Simulation summary

Compound; Space group; System; Method; Remark; Result
In3P2As; Imm2, #44; -; DFT (PBEsol); -; "theoretical density 5.069 g/cm3; average nearest-neighbor distance 2.559 Å; lattice parameter a 4.205 Å; length of lattice vector b 12.62 Å; cell parameter along the c axis 5.945 Å; average of the 4 shortest interatomic distances from the In site 2.575 Å"
InGaAlP3; P3m1, #156; +2% (0001) biaxial strain; GFN1-xTB (tight binding); -; "energy relative to the unstrained structure 7.435 meV per atom; average in-plane stress (σ_xx + σ_yy)/2 (tensile > 0) 2.549 GPa"
AuGaTe2; I41/amd, #141; -; DFT (PBE); -; volume per atom 24.9 Å³/atom
In3Al2P2Sb3; Imm2, #44; -; DFT (PBE); doubtful: the gap is so narrow that the bands may be inverted; harmonic mean of the directional hole effective masses 0.062 m₀